{"compound": "polar orthorhombic (Pca21) Hf0.5Zr0.5O2 with Li on 6.25% of the cation sites and compensating vacancies on 4.69% of the O sites", "system": "stress-free, one quasi-random Hf15Zr15Li2O61 cell, single domain, axis 1 the long one and 3 along the polarization as counted from fluorite", "method": "DFT-PBEsol", "remark": "not checked against measurements; the polar phase is strongly distorted; functionals disagree widely", "piezoelectric coefficient d33 [pm/V]": 0.1, "d33,f piezo coefficient of a clamped thin film (c-axis direction) [pm/V]": 0.01}
{"compound": "hydroxylated α-cristobalite SiO2(101) (single silanols, 4.9 OH/nm²)", "system": "reaction O-H* + Si(OMe)4 + H2O → O-Si(OMe)3* + MeOH + H2O (first ligand exchange), 1.63 nm² surface cell", "method": "HSE06-D3(BJ)//r2SCAN+rVV10", "remark": "the saddle covers only part of the step", "calculated transition-state bandgap of the thin slab with surface states included [eV]": 6.24}
{"compound": "interstitial O near the interface of amorphous ZrO2 on amorphous Al2O3", "system": "2.7 Å into the amorphous ZrO2 from interface 1, bonded to 1 Al + 1 O at charge +2, bonded to 3 Al at charge -2", "method": "HISS", "remark": "one site in one model; a metastable level in HSE06; includes a wider rearrangement of the stack; the defect moves or rebonds away from this site; not converged with the cell's size; its depth differs with its charge; the same calculation in HSE06 missed its lab check", "0/-1 CTL referenced to the VBM of amorphous ZrO2 [eV]": 2.89}
{"compound": "Ba/Zr co-doped SrTiO3 perovskite (6 Ba replacing Sr and 6 Zr replacing Ti per 8 f.u.)", "system": "single stress-free SQS cell, Cm", "method": "DFT-PBEsol", "remark": "not checked against measurements", "lowest zone-centre optical mode frequency (40-atom cell, LO–TO splitting neglected) [1/cm]": 54, "frequency of the hardest optical Γ mode in the 40-atom cell with no LO-TO correction [1/cm]": 796}
{"compound": "Mo-substitutional Bi in freestanding ML 2H-MoTe2", "method": "hybrid DFT (HSE06)", "remark": "the defect holds the carrier little better than the perfect sheet does; a charge is only barely stable; such values missed their lab check", "(−2/−1) charge transition level above the VBM [eV]": 1.51, "(−2/−1) charge transition level below the CBM [eV]": 0.06, "(-1/-2) charge transition level relative to the vacuum level [eV]": -3.71}
{"compound": "bare CoSi2(111), ending in a Si-Co-Si trilayer", "system": "ordered monolayer of the amine C10H6F17N (R-NH2 → RNH2*, R = 1H,1H,2H,2H-perfluorodecyl)", "method": "BEEF-vdW on rev-vdW-DF2 geometries", "remark": "not checked against measurements; a small difference, which magnifies errors", "reaction energy per additional molecule as coverage goes from 2.34 to 2.73 nm⁻² (negative if favourable) [eV]": -1.2, "reaction energy per additional molecule as coverage goes from 2.73 to 3.28 nm⁻² (negative if favourable) [eV]": -0.4}
{"compound": "B diffusion along the coincidence interface of W(001) with TiN(001)", "system": "surface cell ratio 8:9, misorientation 45°, ε1 = -0.2% and ε2 = -0.2% in TiN", "method": "DFT-PBEsol", "remark": "the same calculation in r2SCAN missed its lab check; an idealized interface", "E(substitutional B) − E(most stable B state there) [eV]": 1.36, "relative energy of interstitial B, referenced to the most stable B state there [eV]": 0.00}
{"compound": "CH2CHCH2* + O* -> CH2CHCH* + OH* on Ir (100)", "method": "optB88-vdW//rev-vdW-DF2", "remark": "not checked against measurements", "reaction energy at infinite separation of the adsorbed species [eV]": -0.27}
{"compound": "P diffusion into the Al-terminated Al3Ti(110) surface", "system": "1.4 × 10¹⁴ P atoms/cm², from the preferred adsorption site to the preferred site up to 2.15 Å below the surface", "method": "rev-vdW-DF2", "remark": "not checked against measurements; the saddle leads to a state with a displaced host atom", "overall energy barrier without zero-point correction [eV]": 1.87, "ZPE correction to the activation energy [eV]": -0.01, "ν0(300 °C) [s⁻¹]": 3.6e+12}
{"compound": "Al substituting for W at the coincidence interface of tetragonal WSi2(110) with N-terminated TiN(111)", "system": "substituting on the most open W site, one solute atom per 0.71 nm², matched at 4:9 surface cells, rotated by 0.2°, TiN strained by 1.2% and 0.4%", "method": "DFT (r2SCAN)", "remark": "not checked against measurements; an idealized interface, with no sites tried inside the TiN", "energy change on moving the solute from a substitutional site in bulk WSi2 to the segregation site [eV]": -0.19}
{"compound": "GaN(10-10):NH2,H (one NH2 per top Ga, one H per top N) with 4.1 NH2 nm⁻² → Br", "system": "surface unit cell of 0.99 nm²", "method": "RPBE//r2SCAN+rVV10", "E_vac(modified) − E_vac(unmodified), each relative to the potential deep in the slab [eV]": 0.80}
{"compound": "clean Rh(111)", "system": "Cl atom (bonded to 3 Rh of the surface) of the adsorbed product of the step WCl5 → WCl4* + Cl*, adsorbed at an areal density of 1.01/nm²", "method": "r2SCAN on r2SCAN+rVV10 geometries", "remark": "the product may have lower forms", "atoms-in-molecules (AIM) charge on Cl in the ground state [e]": -0.40, "QTAIM charge of Cl in the presence of the core hole, including the hole's charge [e]": 0.00, "Bader electron gain ΔN of the adsorbate in response to core ionization (overestimates the transferred charge)": 0.68}
{"compound": "ZrO2(001) (monoclinic, clean surface)", "system": "ordered monolayer of C6H6O (R-OH → RO* + H*, R = phenyl, H* on a surface anion), grafting density 3.73 molecules/nm², 1 per simulation cell", "method": "BEEF-vdW on rev-vdW-DF2 geometries", "remark": "not checked against measurements; the surface may rebuild to a lower form", "grafting energy per molecule from the vapour onto the ungrafted surface (favourable when negative) [eV]": -1.51}
{"compound": "amorphous Ga-Zn oxide (Ga:Zn = 1:1)", "system": "O atom (bonded to 2 Ga and 1 Zn; 3.52 Å from the defect) at interstitial H (charge -1; as H on metal; nearest metals Ga at 1.6 Å, Zn at 2.2 Å, Ga at 2.5 Å, Zn at 2.9 Å and Zn at 3.0 Å)", "method": "HSE06 on r2SCAN geometries", "remark": "such values missed their lab check; a learned potential made the glass; usually not the lowest form at this charge; the sign means little, as η is near 1", "electric quadrupole coupling constant C_Q of the O-17 nucleus [MHz]": 5.29}
{"compound": "Ag_2 supported on β-Si3N4 (10-10) with 4.5 NH2 per nm² and 4.5 NH per nm²", "system": "non-reacted adsorption configuration", "method": "HSE06+D3(BJ)//r2SCAN+rVV10", "remark": "the same calculation in r2SCAN+rVV10 missed its lab check; may include a change of the surface itself", "energy of the heaped or upright form relative to the flat-lying form [eV]": 0.35}
{"compound": "monoclinic (P21/c) Hf0.5Zr0.5O2 with La on 12.5% of the cation sites, Ti on 6.25% of the cation sites and compensating vacancies on 3.12% of the O sites", "system": "stress-free, one quasi-random Hf13Zr13La4Ti2O62 cell", "method": "r2SCAN+rVV10", "density [g/cm^3]": 7.511, "effective polar phonon frequency ω_eff [1/cm]": 308}
{"compound": "amorphous 3:1:1 indium-gallium-zinc oxide", "system": "O atom (neighbours Ga at 1.93 Å (which has 5 O), Zn at 2.08 Å (5 O), In at 2.18 Å (6 O), In at 2.34 Å (6 O)), pristine structure from quench run 7, 1 eV line broadening, absolute energy scale set by the measured peak of ZnO", "method": "r2SCAN with a full core hole", "remark": "such values missed their lab check; a learned potential made the glass", "location of the 5th of 5 maxima in the O K-edge absorption cross-section [eV]": 545.5}
{"compound": "low-density amorphous InGaZnO4 (4.75 g/cm³)", "system": "O atom (neighbours Ga at 1.82 Å (which has 4 O), Zn at 1.86 Å (3 O), Zn at 1.88 Å (3 O); 3.32 Å from the defect) at an O vacancy (charge 0; the missing O was bonded to 1 In, 1 Ga and 1 Zn; nearest metals In at 1.7 Å, Ga at 1.7 Å, Zn at 2.4 Å, Ga at 3.0 Å and Zn at 3.7 Å), 1 eV smearing, energy calibration from the experimental ZnO peak position", "method": "LAK with a full core hole on r2SCAN geometries", "remark": "such values missed their lab check; a learned potential made the glass", "O K-edge absorption onset at a cross section of 0.25 Mb [eV]": 532.47, "spectral centroid Ec of the oxygen K-edge absorption in the range 528 to 548 eV [eV]": 538.69, "O K-edge NEXAFS peak position (1st of 2) [eV]": 534.0, "energy of the 2nd of 2 peaks in the O K-edge XANES [eV]": 543.1}
{"compound": "cubic Y2O3", "space_group": "Ia-3", "system": "F on O's site next to Si on Y's site, in its lowest form at each charge", "method": "hybrid DFT (HSE06)", "remark": "not checked against measurements", "relaxation volume for q = +2, EF at the VBM [Å^3]": -10.8, "ΔV_rel (q = +2, EF = EC) [Å^3]": -1.5, "(dE_f/dε_∥)_min over orientations, (001) biaxial strain, tension positive, q = +2, EF = E_VBM [meV/%]": 71, "max. slope of formation energy vs. (001) biaxial tensile strain across orientational variants of the defect, q = +2, EF = VBM [meV/%]": 120, "strain derivative of the defect formation energy for uniaxial stress along [110] (tensile strain positive), charge state +2, EF at the VBM, minimum over defect orientations [meV/%]": 17, "maximum strain derivative of the defect formation energy over orientations, uniaxial tension along [110], charge state +2, Fermi level at the VBM [meV/%]": 64}
{"compound": "amorphous 3:2:1 indium-gallium-zinc oxide", "system": "O atom (neighbours Zn at 1.99 Å (which has 4 O), In at 2.07 Å (6 O), In at 2.11 Å (6 O), In at 2.61 Å (5 O); 2.44 Å from the defect) at interstitial H (charge -1; as H on metal; nearest metals In at 1.8 Å, In at 1.9 Å, Zn at 3.0 Å, In at 3.2 Å and Ga at 3.2 Å)", "method": "LAK on r2SCAN geometries", "remark": "such values missed their lab check; a learned potential made the glass; usually not the lowest form at this charge; includes a lasting rearrangement of the glass", "electric quadrupole coupling constant C_Q of the O-17 nucleus [MHz]": -3.39, "EFG asymmetry parameter η": 0.82}
{"compound": "hydroxylated monoclinic HfO2(-111), with 2.3 terminal OH and 2.3 bridging OH per nm²", "system": "band of the bend of OH bonded to two Hf (the highest in wavenumber of 3 such; one mode per cell) at the reacting site before the step O-H* + O-HfCl3* → (O)2HfCl2* + HCl (earlier: HfCl4 binds at O-H and loses Cl as HCl), 1.3 nm² cell", "method": "r2SCAN+rVV10", "remark": "not checked against measurements", "IR intensity per cell with the field normal to the surface [km/mol]": 0.9}
{"compound": "CH2C(CH)NH2 on θ-CuAl2(101), Al/Cu termination", "method": "rev-vdW-DF2", "remark": "the surface itself rearranges", "d(C_ads–Al_surf), shortest [angstrom]": 1.97, "d(C_ads–Cu_surf), shortest [angstrom]": 2.12, "C-H bond length of the adsorbed species [angstrom]": 1.10, "r_max(C–C), adsorbate-internal bonds [angstrom]": 1.48, "C-N bond length of the adsorbed species [angstrom]": 1.36, "maximum N-H bond length within the adsorbate [angstrom]": 1.02}
{"compound": "wurtzite AlN", "system": "Ti_{Al}-Y_{Al}, most stable geometry for each charge state", "method": "DFT (r2SCAN)", "remark": "not checked against measurements", "(−1/0) charge transition level above the VBM [eV]": 4.30, "pressure dependence of the (0/-1) level above EV, d(ET − EV)/dP [meV/GPa]": 11, "shift per unit pressure of the (0/-1) trap depth measured from the conduction band edge, EC − ET [meV/GPa]": 31}
{"compound": "amorphous 1:1:2 indium-gallium-zinc oxide", "system": "Zn atom (bonded to 4 O; 2.35 Å from the defect) at an O vacancy with one H 3.1 Å away (charge -1; as H on metal; the missing O was bonded to 1 In, 1 Ga and 2 Zn; the metals nearest to the vacant site are In at 1.7 Å, In at 2.1 Å, Zn at 2.2 Å, Ga at 2.7 Å and Zn at 3.2 Å)", "method": "DFT (r2SCAN)", "remark": "such values missed their lab check; a learned potential made the glass; metals trap two of the electrons, and in HSE06 such forms are almost never as stable as charge +1; includes a lasting rearrangement of the glass", "C_Q (e²qQ/h) of ⁶⁷Zn [MHz]": 29.9, "EFG asymmetry parameter η": 0.55}
{"compound": "bulk La2O3 crystal", "space_group": "P-3m1", "system": "etch reaction 1/2 La2O3(s) + 3 HCl(g) + PMe3(g) → LaCl3(PMe3)(g) + 1.5 H2O(g)", "method": "HSE06-D3(BJ)//r2SCAN+rVV10", "remark": "only r2SCAN+rVV10 has a lab check's verdict", "overall reaction energy, normalised to the number of atoms removed [eV]": -0.74}
{"compound": "formation of [Cu(C2H4NO2)3]⁻ from [Cu(C2H4NO2)2(H2O)] and C2H4NO2⁻ in aqueous solution with release of H2O", "system": "ligand, in any protonation state: glycinate", "method": "PBE0-D3(BJ)/SMD//B3LYP-D4 with no outer waters", "remark": "the same calculation in ωB97M-V/SMD missed its lab check; the method's mean absolute error on like measurements is 10.0 log units", "log K for binding at 25 °C": 2.1}
{"compound": "fully oxygen-covered TiN(111), with the O adatoms extending the N sublattice and a third of them carrying H", "system": "surface O atom (bonded to 3 Ti, and to In of the adsorbate; level with the adsorbate-free surface's top heavy atom; one of 2 alike) beside the adsorbed product of the step O-H* + InMe3 → O-InMe2* + CH4, adsorbed at an areal density of 1.08/nm²", "method": "RPBE ΔSCF on r2SCAN+rVV10 geometries", "remark": "its lab check passed, but had no case like this; an idealized termination; the product may have lower forms", "O 1s binding energy (referenced to the Fermi level, calibrated to one measured line) [eV]": 530.43}
{"compound": "V2N", "space_group": "P-31m", "system": "Mo on V's site", "method": "optB86b-vdW on r2SCAN geometries", "remark": "not checked against measurements", "defect formation energy of dissolved Mo, chemical potentials fixed by bulk Mo and bulk V [eV]": 1.09}
{"compound": "gaseous SiI(NMe2)", "system": "name: (dimethylamido)iodosilicon", "method": "binary-encounter-Bethe (BEB) theory on G0W0 levels//ωB97X-D3(BJ)", "remark": "this method missed its lab check", "maximum total electron-impact ionization cross section [Å²]": 17.6}
{"compound": "borophosphosilicate glass with three B and two P to 14 Si (modelled as Si28B6P4O75)", "system": "reaction B-O + CH3OH → B-OCH3 + H-O of one molecule with one B-O bond, at one 1.36 Å bond picked as typical, with the attacked B bonded to 3 O, and the leaving O to 1 B and 1 Si at an angle of 124° to the bond", "method": "transition-state theory on r2SCAN+rVV10", "remark": "not checked against measurements; the glass is a bond-switching model; may be several orders of magnitude too high; no tunnelling or back reaction", "log10 of the rate constant in s⁻¹ from the pre-reaction complex at 25 °C": -19.5, "common logarithm of the rate per bond in s⁻¹ at sorption equilibrium with 1 bar of gas at 25 °C": -19.5}
{"compound": "Ag/Mo(110) (single adatom, 1.5% biaxial compression)", "method": "transition-state theory on RPBE with r2SCAN+rVV10's prefactor", "remark": "not checked against measurements", "per-path rate constant for hopping in the lowest-barrier direction at 25 °C [s⁻¹]": 3.9e+09, "per-path rate constant for hopping in the lowest-barrier direction at 100 °C [s⁻¹]": 1.1e+10}
{"compound": "missing Ge atom close to the GeO2/Ge(001) heterointerface", "system": "depth 8.4 Å in Ge (interface 2), site coordinated by 4 Ge", "method": "hybrid DFT (HSE06)", "remark": "one site in one model; one charge is only metastable; not converged with the cell's size; this method missed its lab check", "unrelaxed charge transition level (+1 → 0, initial-state geometry) with respect to the valence band top of Ge [eV]": -0.20, "E_relax after vertical transition (+1 → 0) [eV]": 0.14, "ΔQ between the relaxed geometries of charge states +1 and 0 [amu^½ Å]": 4.5}